Computed values

Calculations on trigonal InAlSb2 (P3m1, trigonal) ((0001)-plane biaxial strain: -2.25%, cell clamped out of plane) with DFT-HSE06 yield a calculated energy band gap of 1.19 eV. With DFT-HSE06, we obtain for monoclinic MgZn3S2Te2 (C2, monoclinic) (uniaxial strain ∥ [100]: -1.6%) a lattice constant a of 12.77 Å, a b of 5.893 Å, a lattice constant c of 5.885 Å, a crystal density of 4.512 g/cm^3, an average distance from each atom to its closest neighbor of 2.448 Å and a distance from tellurium to the closest atom in its first coordination shell of 2.635 Å. With optB88-vdW, we obtain for tetragonal W3TiSi8 (P4/mmm, tetragonal) a DOS near EF (about ±0.4 eV) of 0.227 states/eV per atom. With PET-OMat-S (machine-learned potential), we obtain for orthorhombic In5N4As (Imm2, orthorhombic) a Debye temperature from elastic constants of 320.1 K. With SG4, we obtain for rhombohedral SrPbF6 (R-3, rhombohedral) a formation energy of -2.64 eV atom⁻¹. Calculations on D019 MoIr3 with DFT-PBEsol (remark: without LO-TO splitting) yield a highest optical phonon frequency at Γ of 223 1/cm. Calculations on orthorhombic ZrCd2 (Fddd, orthorhombic) with MACE-MPA-0 (machine-learned potential) yield a volume of 22.3 Å³ per atom. Calculations on trigonal LiAlTe2 (P3m1, trigonal) with PET-OMAD-S (machine-learned potential) yield a highest Gamma-point phonon wavenumber of the calculated cell of 355.9 1/cm.